Computed values

## CaSi4O9 [P-1]
r²SCAN results
enthalpy of formation: -3.1 eV/atom

## Cu2MgO4 [I41/a]
r²SCAN results
enthalpy of formation: -1.3 eV/atom

## α-LiNbWO6
r²SCAN results
enthalpy of formation: -2.6 eV/atom

## InSn2Bi [Pmmn]
r2SCAN+rVV10 results
enthalpy of formation: 0.0 eV/atom

## CsK2BiO3 [P213]
HSE06 results
enthalpy of formation: -1.3 eV/atom

## Na7Pr16CuGeRu7O48 [P-1]
r²SCAN results
enthalpy of formation: -2.6 eV/atom

## Mn4Co3 [R-3]
r²SCAN results
enthalpy of formation: -0.2 eV/atom

## CaY2ZrTe6 [C2/m]
r2SCAN+rVV10 results
enthalpy of formation: -1.5 eV/atom

## ZrCo4Cd [F-43m]
r²SCAN results
enthalpy of formation: -0.1 eV/atom

## Ta8Pt2C7 [R-3m]
r²SCAN results
enthalpy of formation: -0.7 eV/atom

## Sn14Te13S [R-3]
HSEsol results
enthalpy of formation: -0.3 eV/atom

## Ba3AgN [Pm-3m]
PBEsol results
enthalpy of formation: -0.3 eV/atom

## Ba3Ga2WO9 [P-3m1]
r²SCAN results
enthalpy of formation: -2.7 eV/atom

## Ti5O9 [Cm]
r²SCAN results
enthalpy of formation: -3.2 eV/atom
experiment: Ti5O9 (P-1): formation enthalpy = -4319.5 kJ/mol, or -3.1978 eV/atom (298 K)

## Sc2WO6 [Pbcn]
r²SCAN results
enthalpy of formation: -3.2 eV/atom

## NaNbF6 (sodium hexafluoroniobate(V)) [R-3]
r²SCAN results
enthalpy of formation: -3.4 eV/atom